Compound, Symmetry, Case, Theory, Result
monoclinic intermetallic Ti10PdPt, No. 12, -, PBEsol, "density of states N(E) averaged over approximately EF ± 0.4 eV 1.393 states/eV per atom; modulus of rigidity (Hill average) 37.15 GPa; Young's modulus (Voigt–Reuss–Hill average) 102.3 GPa; Poisson's ratio (Voigt–Reuss–Hill average) 0.377; longitudinal sound velocity vl (polycrystalline) 5.266 km/s; speed of sound (shear waves, polycrystal) 2.342 km/s"
rhombohedral sodium terbium sulfide NaTbS2, No. 166, -, r2SCAN, highest spin moment of any atom 5.810 Bohr magnetons
Ga5Al2Sb7, I-4m2, -2.4% uniaxial strain along [001], HSE06, V/N 28.8 Å³/atom
KLuTe2, P63/mmc, -, MACE-MPA-0 (machine-learned potential), B0 26 GPa